At the r²SCAN+rVV10//rev-vdW-DF2 level, the reaction TiCpCl2* + AlH(CH3)2Cl* → Ti(CH3)CpCl2* + AlH(CH3)Cl* on Al-terminated γ-TiAl(110) (remark: this method puts whole depositions too far uphill; the energy of spin polarization is rev-vdW-DF2's; a bond is so stretched that an adsorbate may be little more than its pieces; the slab's lower magnetic state isn't used) shows a reaction energy relative to isolated adsorbed species, without coadsorbate interactions of 0.69 eV.
According to RPBE//rev-vdW-DF2, the transfer of one oxygen atom from adsorbed MoO₂ to the Mo/N-terminated β-Mo₂N(001) surface to leave adsorbed MoO (remark: this method puts whole depositions too far uphill) has a reaction energy relative to isolated adsorbed species, without coadsorbate interactions of 1.66 eV.
At the RPBE//rev-vdW-DF2 level, CHCO* → CHC* + O* on Rh(111) (remark: not checked against measurements) shows a reaction energy relative to isolated adsorbed species, without coadsorbate interactions of 0.56 eV.
At the HSE06-D3(BJ)//r²SCAN+rVV10 level, the reaction H* + H* → H2(g) (recombinative desorption) at the two atoms of one dimer (Si-H and Si-H) on H-terminated Si(001)-(2×1) (2.36 nm² surface cell) (remark: not checked against measurements) shows a reaction energy including product desorption of 2.20 eV, a surface reaction energy excluding product desorption of 2.12 eV and an energy cost of desorbing the gaseous product from the surface of 0.08 eV.
At the optB88-vdW//rev-vdW-DF2 level, the reaction Ru(CH2CHCHCH2)(PhEt)* + O* → Ru(CH2CHCHCH)(PhEt)* + OH* on Ru(10-15) (PhEt: ethylbenzene) (remark: this method puts whole depositions too far uphill) shows a reaction energy relative to isolated adsorbed species, without coadsorbate interactions of -1.07 eV.
According to RPBE//r²SCAN+rVV10, the reaction O-H* + RuCpEt(CO)2 → O-Ru(C5H5)(CO)2* + C2H6 (RuCpEt(CO)2 = dicarbonyl(cyclopentadienyl)(ethyl)ruthenium) on TiN(111) capped by 1 ML O in the next-layer N positions, with one in three O bearing H (0.93 nm² supercell) (remark: not checked against measurements; a structure isn't fully relaxed; the gaseous product is hardly bound there) has a ΔEr for forming the adsorbed products from the non-interacting reactants of 1.60 eV.
According to optB88-vdW//rev-vdW-DF2, SiCl₂* → SiCl* + Cl* on Mo(110) (remark: not checked against measurements) has a reaction energy relative to isolated adsorbed species, without coadsorbate interactions of -1.32 eV.
According to RPBE//rev-vdW-DF2, the reaction CH3NH* → CH2NH* + H* on Hf/N-terminated HfN(100) (remark: not checked against measurements; the program warned about an electronic state) has a reaction energy relative to isolated adsorbed species, without coadsorbate interactions of 0.08 eV.
According to HSE06-D3(BJ)//r²SCAN+rVV10, the etch step *AlF2 + *O + HF(g) + H2O(g) → *AlF2-F + *O-H + H2O(g) (HF splitting its H-F bond over AlF2 and O, with H2O as the proton's relay) on amorphous Al₂O₃ with a surface F coverage of 7.2 nm⁻² (Al site with initial bonds d(Al–F) = 1.65 and 1.72 Å, d(Al–O) = 1.79 and 1.82 Å, A_cell = 1.11 nm²) (remark: not checked against measurements; one patch of a glass that a learned potential made; one site of one small amorphous model; other bonds change too; the surface is metastable, as it has a lower form) has an E(separated products) − E(separated reactants) of -0.59 eV, an energy of reaction for the most favourable site examined, with reactants and products at infinite separation of -1.94 eV and a final-state energy relative to the separated reactants (products still adsorbed) of -1.52 eV.
At the HSE06-D3(BJ)//r²SCAN+rVV10 level, the reaction SiH3* → SiH2* + H* (decomposition of an adsorbed fragment; the group's H moves to a surface Si atom that is three or more bonds from its site, and its Si atom bonds to a surface Si atom that is bonded to its site) at the two atoms of one dimer (Si-SiH3 and Si-H) on otherwise clean silicon (001) surface with 2×1 periodicity and a single germanium atom immediately below the reaction site (2.36 nm² surface cell) (remark: not checked against measurements; a bare dimer is flat rather than buckled in some state; its electronic state is in doubt) shows a reaction energy for forming the product at the most favourable site found of -0.89 eV.
At the rev-vdW-DF2//r²SCAN+rVV10 level, the reaction BH2* → BH* + H* (decomposition of an adsorbed fragment; the group's H moves to a surface Ge atom that is three or more bonds from its site, and its B atom bonds to a surface Ge atom that is two bonds from its site) at the two atoms of one dimer (Ge-BH2 and Ge-H) on otherwise clean Ge(001)-2×1 (2.56 nm² cell) (remark: not checked against measurements; a state with two lone dangling bonds may have a lower, spin-polarized form; the surface rearranged as it relaxed) shows an energy of the products relative to the reactants of 0.60 eV.
According to optB88-vdW//r²SCAN+rVV10, the reaction [C2H5S]* + HfCl4 → Cl* + [C2H5S]HfCl3* at a full inhibitor layer of diethyl sulfide (bound by Et2S → C2H5S* + C2H5*; 2.7 per nm²) on bare W(110) surface (1.48 nm² supercell) (remark: not checked against measurements) has a ΔEr for forming the adsorbed products from the non-interacting reactants of -0.53 eV.
According to r²SCAN+rVV10//rev-vdW-DF2, the surface reaction HCN(ads) → CN(ads) + H(ads) on ScSi(010) with mixed Sc/Si termination (c < a < b) (remark: not checked against measurements; the program warned about an electronic state) has a reaction energy relative to isolated adsorbed species, without coadsorbate interactions of -0.69 eV.
According to r²SCAN+rVV10, the etch step *AlCl + *Cl → AlCl2(g) (the Al is an adatom, and takes Cl from the terrace) on Al(111) with 3.6 Cl per nm² on its terrace (1.10 nm² cell) (remark: not checked against measurements; another form of the site takes a further ligand with no barrier; other bonds change too; the open-shell product is less sure) has a net reaction energy after product desorption of 1.60 eV.
At the HSE06-D3(BJ)//r²SCAN+rVV10 level, the reaction W(CO)6 → W(CO)5* + CO at a full inhibitor layer of (dimethylamino)trimethylsilane (bound by SiMe3(NMe2) + H* → SiC3H9* + C2H7N; 2.8 per nm²) on amorphous SiO2 with 4.1 OH per nm² (1.45 nm² cell) (remark: not checked against measurements; one patch of a glass that a learned potential made; the slab has a lower form) shows a ΔEr for forming the adsorbed products from the non-interacting reactants of 1.23 eV and a ΔE, separated reactants → separated products of 1.33 eV.
At the r²SCAN+rVV10//rev-vdW-DF2 level, CH₂NC* → CH₂* + CN* on Cu(111) (remark: not checked against measurements) shows a reaction energy relative to isolated adsorbed species, without coadsorbate interactions of 0.04 eV.
According to optB88-vdW//rev-vdW-DF2, the reaction CHNH* → CH* + NH* on Si-terminated MnP-type RhSi(011) (axes b < a < c) (remark: not checked against measurements) has a reaction energy relative to isolated adsorbed species, without coadsorbate interactions of 1.36 eV.
At the r²SCAN+rVV10 level, the reaction SiHCl(g) → SiHCl* (addition to dangling bonds; the Si atom bridges the two sites) at an atom of a step's edge and a top atom bonded to it (bare C and bare Si) on otherwise H-covered 4H-SiC(0001) with bilayer steps (2.62 nm² cell) (remark: not checked against measurements) shows an overall reaction energy, from the separated reactants to the product of -3.16 eV.
At the rev-vdW-DF2 level, loss of one H atom from adsorbed SiH₂I₂ to the surface, forming SiHI₂* and H*, on Si-terminated CoSi₂(111) (remark: not checked against measurements) shows a reaction energy relative to isolated adsorbed species, without coadsorbate interactions of -1.18 eV.
At the r²SCAN+rVV10//rev-vdW-DF2 level, the reaction CH3CH2CH* → CH3CH2C* + H* on Al-terminated Al3Ti(110) (remark: not checked against measurements) shows a reaction energy relative to isolated adsorbed species, without coadsorbate interactions of 0.23 eV.
At the ωB97M-V//r²SCAN+rVV10 level, the reaction [C2H3O2]* + Hf(OtBu)4 → OtBu* + [C2H3O2]Hf(OtBu)3* (Hf(OtBu)4 = tetrakis(tert-butoxo)hafnium) at a full inhibitor layer of acetic acid (bound by AcOH + OH* → C2H3O2* + H2O; 6.7 per nm²) on a-HfO₂ with a surface OH coverage of 6.7 per nm² (1.19 nm² supercell) (remark: not checked against measurements; one patch of a glass that a learned potential made; other bonds change too) shows a ΔEr for forming the adsorbed products from the non-interacting reactants of 0.65 eV.
According to RPBE//rev-vdW-DF2, surface decomposition of MoBr₄* to MoBr₃* + Br* on the Si termination of tetragonal-phase MoSi₂(112) (remark: this method puts whole depositions too far uphill) has a reaction energy relative to isolated adsorbed species, without coadsorbate interactions of -2.21 eV.
At the optB88-vdW//rev-vdW-DF2 level, the reaction Al(dmap)Cl* → Al(dmap)* + Cl* on Al/Ni-terminated NiAl(110) (dmap: 1-dimethylamino-2-propoxide) (remark: this method puts whole depositions too far uphill) shows a reaction energy relative to isolated adsorbed species, without coadsorbate interactions of 1.01 eV.
At the r²SCAN on r²SCAN+rVV10 geometries level, the reaction Si-O + NH3 → Si-NH2 + H-O of one molecule with one Si-O bond in non-crystalline Si₂N₂O (for one representative 1.64 Å Si–O bond, attacked Si coordinated by 1 O and 3 N, leaving O by 2 Si, Si–O–Si angle 114°) (remark: the same calculation in r2SCAN+rVV10 missed its lab check on reaction energies; a learned potential made the glass; other bonds change too; the attacked bond doesn't fully break) shows a ΔE_rxn (vs. free molecule + empty glass, negative = favourable) of 1.78 eV.
According to r²SCAN+rVV10//rev-vdW-DF2, the reaction CH3CH* → CH3C* + H* on Al-terminated Al3Ta(110) (remark: not checked against measurements) has a reaction energy relative to isolated adsorbed species, without coadsorbate interactions of 0.62 eV.
According to RPBE//rev-vdW-DF2, H loss from CHNH₂* to give CHNH* and H* on Si-terminated C49-TiSi₂(021) (a axis shortest, b axis longest) (remark: not checked against measurements) has a reaction energy relative to isolated adsorbed species, without coadsorbate interactions of -0.28 eV.
At the RPBE//rev-vdW-DF2 level, the reaction NH* → H* + N* on N-terminated ε-TaN(10-11) (remark: not checked against measurements) shows a reaction energy relative to isolated adsorbed species, without coadsorbate interactions of -0.02 eV.
At the PBE0-D3(BJ) on r²SCAN+rVV10 geometries level, the reaction Hf-O + H2O → Hf-OH + H-O of one molecule with one Hf-O bond in non-crystalline HfSiO₄ (one representative scissile bond (2.24 Å), attacked Hf centre bound to 6 O, leaving-group O bound to 1 Si and 2 Hf at 104° and 127° to the scissile bond) (remark: the same calculation in r2SCAN+rVV10 missed its lab check on reaction energies; a learned potential made the glass; other bonds change too; the search is unsure in glasses with a metal; the attacked bond doesn't fully break) shows a ΔE_rxn (vs. free molecule + empty glass, negative = favourable) of -0.18 eV.
According to HSE06-D3(BJ)//r²SCAN+rVV10, the etch step HBr(g) → Br (on 2 Zn) + H (on 1 O) (HBr splitting its H-Br bond, starting over Ga and O) on clean a-InGaZnO₄ (1.16 nm² surface cell) (remark: not checked against measurements; one patch of a glass that a learned potential made) has a reaction energy ΔEr from the isolated reactants to the product of -2.88 eV.
At the ωB97M-V//r²SCAN+rVV10 level, the reaction Ga(CH3)3(g) → Ga(CH3)2* + CH3* (dissociative adsorption; Ga(CH3)2 goes to the As atom and CH3 to the Ga atom) at two bonded surface atoms (bare Ga and bare As) on Al₀.₅Ga₀.₅As(110) surface without adsorbates (1.36 nm² surface cell) (remark: not checked against measurements; one random arrangement of the alloy) shows an overall reaction energy, from the separated reactants to the product of -1.48 eV.
According to ωB97M-V//r²SCAN+rVV10, the reaction N-H* + Ru(tmm)(CO)3 → N-Ru(CO)3(tmm·H)* (Ru(tmm)(CO)3 = tricarbonyl(trimethylenemethane)ruthenium) at a full inhibitor layer of CF3COOH (bound by CF3COOH + NH2* → C2O2F3* + NH3; 3.4 per nm²) on amorphous Si3N4 with 4.3 NH2 and 4.3 NH per nm² (1.16 nm² cell) (remark: not checked against measurements; its edge-sharing tetrahedra may be unusually reactive; one patch of a glass that a learned potential made; the slab has a lower form) has a ΔEr for forming the adsorbed products from the non-interacting reactants of 0.64 eV.
According to RPBE//rev-vdW-DF2, the reaction SiCl2N(C(CH3)(NCH3))(CH3)* → SiClN(C(CH3)(NCH3))(CH3)* + Cl* on Si-terminated NiSi2(111) (remark: not checked against measurements) has a reaction energy relative to isolated adsorbed species, without coadsorbate interactions of -0.22 eV.